Computed values

At the MACE-MPA-0 (machine-learned potential) level, tetragonal Ta$_4$TiVFe$_2$ (P4/mmm, No. 123) shows a C$_{44}$ of 71.42 GPa, a ν$_H$ of 0.353, a longitudinal acoustic velocity (polycrystalline average) of 4.963 km s⁻¹, a v$_t$ (polycrystal) of 2.363 km s⁻¹ and a Debye temperature from elastic wave velocities of 316.8 K.

At the PET-OMat-S (machine-learned potential) level, orthorhombic Ti$_3$Re$_4$Si (Pmmm, No. 47) shows a bulk modulus B of 236 GPa.

At the DFT-r2SCAN level, trigonal SrY$_2$S$_3$ (P$\bar{3}$m1, No. 164) (P$\bar{3}$m1-ordered, unlike-pair fraction 17%) shows an electronic density of states near the Fermi level (within about 0.4 eV) of 0.327 states/eV per atom and an energy per atom referenced to the P$\bar{3}$m1-ordered phase with 33% unlike pairs of 8.395 meV atom⁻¹.

At the HSE06@PBE level, a 2D sheet of arsenic selenide shows an EA of 4.22 eV.